PET-MAD-S 1.6 (machine-learned potential) predicts that LiF5 (space group #141) (remark: without LO-TO splitting) has a highest optical phonon frequency at Γ of 607 1/cm.